Calculated properties

HSE12 predicts that orthorhombic Ga₂AlP₂As in Imm2, No. 44 (+1% biaxial strain in the (010) plane) has a calculated minimum vertical band gap of 2.777 eV. LDA gives ramsdellite titanium(IV) oxide in Pnma, No. 62 a calculated minimum vertical band gap of 2.607 eV. As measured, TiO2 (anatase, I41/amd) has a smallest direct gap of 3.5 eV.